Calculated properties

Task: estimate the MACE-MPA-0 (machine-learned potential) result for Zr4CoAg (P4/mcc).
Answer: modulus of rigidity (Hill average) 24.37 GPa, E_Hill 67.73 GPa, elastic stiffness c11 136.0 GPa, elastic stiffness c12 99.29 GPa, elastic stiffness c13 73.03 GPa and elastic stiffness c33 155.8 GPa